compound, symmetry, system, method, remark, mean electron effective mass [m_e]
Cd2ZnS3, No. 119, +2% axial strain in the [100] direction, DFT-r2SCAN, -, 0.17
half-Heusler NbFeBi, F-43m, -, BLYP, -, 0.35
AlTaO4, No. 109, (001)-plane biaxial strain: -1.5%, DFT-PBE, -, 1.31
YTlO3, No. 155, -, DFT-PBEsol, -, 0.25
VBr2, No. 164, same cell size and shape as VI2, DFT-r2SCAN, -, 1.33
WSO6, No. 90, -, DFT-PBEsol, -, 1.02
HfZr2SiO8, No. 12, -2% axial strain in the [100] direction, DFT-PBEsol, -, 0.67
Ga2Al3N5, No. 160, "+3% shear, axes [11-20] and [1-100]", DFT-PBEsol, -, 0.24
PbAl2SnO6, I-42m, -, DFT-PBEsol, -, 0.64
SrO2, No. 139, -, DFT-r2SCAN, -, 0.59
RbLiNb2O6, No. 155, -, DFT-PBEsol, -, 0.46
ScIn3O6, No. 148, -, TPSS, -, 0.24
HfZrSnS6, No. 156, (0001)-plane biaxial strain: +2%, PBE+D3(BJ), -, 0.60
ScLuO3, R-3c, -, DFT-PBEsol, -, 0.62
Co2SiWO7, Cm, -, mBJ, doubtful, 4.82
Al3SbAs2, P3m1, on the lattice of Ga3SbAs2, DFT-PBE, -, 0.09